We ran PBEsol on Fe4RhCo3 (P4/mmm) and found that its C13 is 191.0 GPa, its C33 is 281.9 GPa, its C44 is 139.4 GPa and its maximum local spin moment is 2.824 Bohr magnetons.
We ran LAK on SnGeTe<sub>2</sub> (P4/mmm) and found that its calculated E<sub>g</sub> is 0.0 eV.